With PBE, we obtain for Sn3CSi12 (P3m1, #156) (remark: doubtful: it includes the strain energy of another functional's geometry) a mixing energy relative to SnSi3 and CSi3 in the P3m1 structure of 16.60 meV per atom.

Calculations on SnCSi6 (Pm) with PET-OMat-S (machine-learned potential) yield a mixing energy relative to SnSi3 and CSi3 in the P3m1 structure of 26.25 meV per atom.